DFT results

Q: What does DFT (r2SCAN) give for the Pt-O complex (substitutional Pt and off-center substitutional O on two Ni sites) in orthorhombic NiSi in Pnma (MnP structure type, 96-site cell, separated by 2.84 Å (2.65 Å between the unrelaxed lattice sites), 1 common host neighbour(s), O with 3 Si neighbours)?
A: The shortest O-Si distance is 1.75 Å and the displacement of O off the lattice site is 1.19 Å.